DFT results

Cu2YBaO5 (P4/mmm, #123) (-2.25% biaxial strain in the (001) plane) was studied in r²SCAN, where its DOS within ~0.2 eV of E_F equals 0.463 states/eV per atom and its average in-plane normal stress (+ tensile, − compressive) equals -8.417 GPa.
HfC (Fm-3m, #225) (on the lattice of NbC) was studied in PBE, where its DOS within ~0.2 eV of E_F equals 0.137 states/eV per atom, its G_H equals 229.2 GPa, its VRH Young's modulus equals 562.1 GPa, its elastic constant C11 equals 736.5 GPa, its elastic constant C12 equals 144.4 GPa and its elastic constant C44 equals 193.1 GPa. Experimentally, unstrained HfC (B1 NaCl, Fm-3m) has a C11 of 500 GPa (298 K), a C12 of 114 GPa (298 K) and a C44 of 180 GPa (298 K). Experimentally, unstrained HfC (Fm-3m) has a shear modulus of 179 GPa (ceramic, 298 K, self-bonded sintered compact). Experimentally, unstrained HfC (NaCl type, Fm-3m) has a Young's modulus of 424.4 GPa (298 K, sample density 11.94 g/cm3, not fully dense).
Mn2OS (P-6m2, #187) (at 10 GPa) was studied in optB88-vdW, where its DOS within ~0.2 eV of E_F equals 0.616 states/eV per atom, its mean Fermi velocity ⟨v_F⟩ equals 2.705 10⁵ m/s, its spin polarisation of the electronic states near the Fermi level equals -59.90 % and its largest on-site spin moment equals 2.176 μB.
Within PBEsol, fluorite-type NiSi2 (-1% biaxial strain in the (001) plane) is found to have a DOS within ~0.2 eV of E_F of 0.296 states/eV per atom, a mean Fermi velocity ⟨v_F⟩ of 6.511 10⁵ m/s, an E(ε) − E(0) of 0.899 meV per atom and an average in-plane normal stress (+ tensile, − compressive) of -1.238 GPa.
TiLiSe2 (P-3m1, #164) (on the lattice of LiTiS2) was studied in revTPSS, where its DOS within ~0.2 eV of E_F equals 0.441 states/eV per atom and its mean Fermi velocity ⟨v_F⟩ equals 4.431 10⁵ m/s.
Within LDA, FeAgLiTe2 (C2/m, #12) (at 6 GPa) (remark: not the ground state) is found to have a DOS within ~0.2 eV of E_F of 0.994 states/eV per atom, a spin polarisation of the electronic states near the Fermi level of -66.85 % and a largest on-site spin moment of 2.568 μB.
NbTa2N3 (P-6, #174) (-2.25% biaxial strain in the (10-10) plane) was studied in PBE (remark: doubtful), where its DOS within ~0.2 eV of E_F equals 0.109 states/eV per atom.
Within optB86b-vdW, Pt2CoSi6 (Immm, #71) is found to have a DOS within ~0.2 eV of E_F of 0.180 states/eV per atom.